Q: What does DFT (r2SCAN) give for Ag2BiPuSe4 (P2/m, No. 10)?
A: The calculated band gap is 0.33 eV.